Computed values

amorphous InGaZnO4 of low density (4.75 g/cm³), O atom (bonded to 1 In and 2 Ga at 1.84 to 2.11 Å), defect-free, quenched sample 2; r2SCAN with semicore states (remark: such values missed their lab check; a learned potential made the glass); quadrupole coupling C_Q of ¹⁷O: 4.86 MHz